Crystal & Space group & Case & Method & Remark & Result \\
\hline
FeTi2O5 & Cmcm & F substituting for O (next to 1 Fe and 3 Ti), 1 in 30 & HSE06 hybrid DFT & doubtful & calculated largest energy gap near the Fermi level 1.230 eV; calculated HOMO-LUMO gap 0.641 eV; net spin magnetic moment per cell 23 μB; largest local spin magnetic moment μ$_{spin}$ 3.677 μB \\
PdNi$_4$Cu$_4$ & I4/mmm, tetragonal & (001) surface plane, 3.5 Å thick & optPBE-vdW & - & E$_{vac}$ − E$_F$ 5.1 eV \\